First-principles data

1. clean TaC(100) surface with an adsorbed Ti_5 cluster, unreacted with the surface: r²SCAN+rVV10 (remark: this method missed its lab check) energy of the heaped or upright form less the flat-lying form 0.49 eV
2. gas-phase reaction Ru(MeCp)(dmpd) + NH3 → Ru(MeCp)(NH2) + Hdmpd, dmpd: 2,4-dimethylpentadienyl: r²SCAN-D4//PBE0-D3(BJ) (remark: not checked against measurements; the saddle lies below the separated products; the barrier from the reactants' complex may be much higher) one-step enthalpic barrier at 298 K, measured from the isolated reactants 66.9 kJ/mol
3. amorphous mixed oxide of indium, gallium and zinc in the atomic proportions 2:1:1, O atom (bonded to 1 In and 2 Ga; 2.84 Å from the defect) at an O vacancy (charge 0; the missing O was bonded to 1 In, 1 Ga and 1 Zn; nearest metals Ga at 1.5 Å, In at 1.7 Å, Zn at 2.0 Å, Ga at 3.1 Å and Zn at 3.5 Å): HSE06 on r²SCAN geometries (remark: such values missed their lab check; a learned potential made the glass) C_Q (e²qQ/h) of ¹⁷O 5.76 MHz
4. one adsorbed Cu atom at an A-type step (square microfacet) of Cu(111) with an alternating Cu–In step edge: r²SCAN+rVV10 (remark: this method missed its lab check on metal adatoms; the adatom is metastable, as it's lower once it enters or rearranges the surface; the added element's arrangement is assumed) adsorption energy at the step foot, relative to the free atom (negative = bound) -3.833 eV
5. titanium diffusion along the (10-11)[1-210] symmetric tilt grain boundary in hexagonal close-packed ruthenium: PBEsol (remark: the same calculation in r2SCAN missed its lab check) segregation energy relative to the most stable site in bulk Ru (negative = favourable) -0.27 eV
6. amorphous mixed oxide of indium, gallium and zinc in the atomic proportions 2:2:1, O atom (neighbours Zn at 1.93 Å (which has 4 O), Zn at 1.96 Å (4 O), In at 2.05 Å (6 O); 2.9 Å from the defect) at interstitial H (charge -1; as H on metal; nearest metals In at 1.8 Å, Ga at 2.7 Å, In at 2.9 Å, Ga at 3.3 Å and Ga at 3.7 Å): HSE06 ΔSCF on r²SCAN geometries (remark: not checked against measurements; a learned potential made the glass; usually not the lowest form at this charge; includes a lasting rearrangement of the glass; without the cell's charged background, about 0.2 eV higher per unit of positive charge) O 1s chemical shift in binding energy, referenced to the average of all O sites in the defect-free film -0.76 eV
7. free pair of neutral krypton and molybdenum atoms, state: lowest found, energy reference: free atoms: scalar-relativistic LDA (remark: not checked against measurements) energy relative to the separated atoms at R = 0.3 Å 9405.6 eV, energy relative to the separated atoms at R = 0.35 Å 6270.7 eV, energy relative to the separated atoms at R = 0.4 Å 4394.9 eV, energy relative to the separated atoms at R = 0.45 Å 3197.0 eV, energy relative to the separated atoms at R = 0.5 Å 2286.5 eV, energy relative to the separated atoms at R = 0.6 Å 1235.5 eV
8. free pair of neutral helium and rhenium atoms, lowest state identified, spin-unrestricted SCF: scalar-relativistic Hartree-Fock (remark: unlike r2SCAN's) net number of unpaired electrons at 0.5 Å 3, net number of unpaired electrons at 0.6 Å 3, net number of unpaired electrons at 0.7 Å 3, net number of unpaired electrons at 0.8 Å 3, net number of unpaired electrons at 0.9 Å 3, net number of unpaired electrons at 1.4 Å 5
9. vacuum-separated HfO2 (110) slab containing 4 cation planes and constructed from the tetragonal structure (space group P42/nmc), symmetry-restricted bare slab, Miller indices for a 3.6 × 3.6 × 5.2 Å cell: r²SCAN on r²SCAN+rVV10 geometries (remark: not checked against measurements; keeps its phase only while its symmetry is held) E_surf (mean of both faces) 2.24 J m⁻², energy above the bulk monoclinic (P21/c) polymorph 1055.7 meV per cation, magnitude of the vacuum potential step across the slab 0.00 eV
10. Ga-Zn-O in the amorphous phase (Ga:Zn at. ratio 1:2), O atom (bonded to 1 Ga and 3 Zn; 3.15 Å from the defect) at interstitial H (charge -1; as H on metal; nearest metals Zn at 1.7 Å, Zn at 1.7 Å, Zn at 2.8 Å, Ga at 2.8 Å and Zn at 3.1 Å): HSE06 on r²SCAN geometries (remark: such values missed their lab check; a learned potential made the glass; usually not the lowest form at this charge; the sign means little, as η is near 1) C_Q (e²qQ/h) of ¹⁷O -2.92 MHz
11. In2O3 with an amorphous structure, O atom (neighbours In at 2.10 Å (which has 5 O), In at 2.17 Å (5 O), In at 2.27 Å (5 O), In at 2.39 Å (6 O); 2.72 Å from the defect) at an O vacancy (charge 0; the missing O was bonded to 4 In; nearest metals In at 2.0 Å, In at 2.0 Å, In at 2.4 Å, In at 2.7 Å and In at 4.0 Å), broadening of 1 eV, energy axis shifted so the ZnO peak matches experiment: r²SCAN with half a core hole (remark: such values missed their lab check; a learned potential made the glass; it may ionize in a larger cell) O K-edge absorption threshold (taken at a cross-section of 0.25 Mb) 531.12 eV, intensity-weighted mean energy of the O K-edge absorption (528–548 eV) 537.94 eV, 1st peak energy in O K-XANES (of 3 peaks) 533.6 eV, O K-edge absorption peak energy (2nd of 3 peaks) 537.9 eV, hν at O K-edge XAS peak 3 of 3 544.3 eV
12. reaction Mo(NH2)3(g) → Mo(NH2)2(g) + NH2(g): PBE0-D3(BJ)//ωB97X-D3(BJ) (remark: not checked against measurements) BDE at 0 K 3.52 eV
13. low-density a-InGaZnO4 (ρ = 5.53 g/cm³), In atom (with a share of the trapped electrons; neighbours O at 2.15, 2.15, 2.27 and 2.45 Å; nearest metal In at 2.97 Å; 3.25 Å from the defect) at interstitial H (charge -1; as a hydroxyl; nearest metals Ga at 2.4 Å, In at 2.6 Å, In at 2.7 Å, Ga at 2.7 Å and Ga at 2.9 Å): LAK on r²SCAN geometries (remark: such values missed their lab check, which had only other elements; a learned potential made the glass; metals trap two of the electrons, and in HSE06 such forms are almost never as stable as charge +1) ¹¹⁵In quadrupolar coupling constant C_Q -248 MHz, quadrupolar asymmetry parameter ηQ 0.61
14. Cu adatom on free-standing graphene with a divacancy: r²SCAN+rVV10 (remark: not checked against measurements; the atom falls into the opening, which then holds it; leaving the opening costs more) barrier to cross the sheet from its landing position 0.00 eV
15. slab of GaN(0001) passivated with OH on ¾ of its uppermost Ga atoms and H2O on the remaining ¼, at an added HF coverage of 1.0 per nm², 1.05 nm² surface cell: r²SCAN+rVV10 (remark: from a provisional projection; the polar slab has an unscreened field; the starting surface has a lower form) average H–O ICOHP of added H bonded to 1 O -7.89 eV, average H–O ICOBI of added H atoms coordinated to 1 O 0.60
16. Si1 Sn3 Zr5 [P63/mcm, No. 193], relaxed using the r2SCAN functional: PBEsol + Boltzmann transport with a constant mean free path (remark: the same calculation in r2SCAN missed its lab check; so anisotropic that a polycrystal's value can lie far from the mean) Hall carrier density at 295 K from the absolute value of the average Hall coefficient 5.25 ×10²² cm⁻³, Hall mobility per nanometre of carrier mean free path (T = 295 K) 0.509 cm²/(V s)